diamond cubic Si (Fd-3m), Bi on Si's site next to interstitial Si, charge -1, Cs symmetry, atom: the defect's Si, with 4 Si and 1 Bi as neighbours by HSE06 at r²SCAN's lattice (remark: further local modes may be missing) => largest wavenumber from the one-atom partial Hessian (rest of the 64-site supercell frozen, one k-point) 390 cm^-1
alpha-quartz SiO2 (P3221), vacancy of Si next to interstitial H, charge -3, C1 symmetry, atom: the defect's H, with 1 O as neighbours by DFT (r2SCAN) (remark: may depend on the cell's size and k-points) => highest single-atom vibrational wavenumber with all other atoms frozen 2152 cm^-1, Einstein wavenumber along the intermediate principal axis (all other atoms fixed) 1208 cm^-1, lowest principal Einstein frequency of the atom with the rest of the lattice held fixed 1013 cm^-1